Calculated properties

We ran DFT (r2SCAN) on rhombohedral Ce3MgIr8 (space group R3m) and found that its formation energy is -0.70 eV/atom.